amorphous InGaZnO4 of low density (5.24 g/cm³), O atom (bonded to 2 Ga and 1 Zn; 2.88 Å from the defect) at an O vacancy (charge 0; the missing O was bonded to 1 Ga and 2 Zn; nearest metals Ga at 1.4 Å, Zn at 1.6 Å, Zn at 2.4 Å, Zn at 3.2 Å and In at 3.5 Å); HSE06 on r2SCAN geometries (remark: such values missed their lab check; a learned potential made the glass); ¹⁷O NMR quadrupolar coupling parameter C_Q 4.93 MHz